Task: estimate the rev-vdW-DF2 result for triclinic RuTeCl (space group P1).
Answer: electronic density of states near the Fermi level (within about 0.4 eV) 0.503 states/eV per atom